DFT results

Task: estimate the r2SCAN+rVV10 on rescaled rev-vdW-DF2 geometries result for P in place of one Si atom 1.9 Å below the Si-terminated NbSi2(10-12) surface (remark: the same calculation in rev-vdW-DF2 missed its lab check on pure metals).
Answer: energy change on replacing one silicon atom with phosphorus drawn from gaseous PH3 less 3/2 H2, the removed atom going to solid silicon -0.58 eV and E_seg (vs. equivalent site 4.1 Å deep, negative when this site is preferred) -0.19 eV

Task: estimate the rev-vdW-DF2 result for a substitutional Ge atom in the topmost atomic layer of the stepped Ir(211) surface (remark: this method missed its lab check on pure metals).
Answer: substitution energy E_sub (Ge on the Ir site, elemental solid reference states) -1.91 eV and E_seg (vs. equivalent site 4.6 Å deep, negative when this site is preferred) -2.53 eV

Q: What does RPBE on rescaled rev-vdW-DF2 geometries give for the Si-terminated TaSi2(10-12) surface with one Si atom at 0.4 Å depth replaced by Ni (remark: the same calculation in rev-vdW-DF2 missed its lab check on pure metals)?
A: The Ni-for-Si replacement energy (reference states: ferromagnetic solid for Ni, elemental solid for Si) is 1.04 eV and the E_seg (vs. equivalent site 4.2 Å deep, negative when this site is preferred) is 0.08 eV.

Task: estimate the BEEF-vdW on rescaled rev-vdW-DF2 geometries result for the ScSi(010) slab with one I atom substituted at the Si site 0.4 Å below its Sc-terminated surface (axes c < a < b, I relaxes off the site) (remark: the same calculation in rev-vdW-DF2 missed its lab check on pure metals; run without spin, though it may be magnetic).
Answer: E_sub (I from HI(g) − ½H2(g), Si to Si(s)) -1.47 eV and E_seg (vs. equivalent site 5.4 Å deep, negative when this site is preferred) -3.84 eV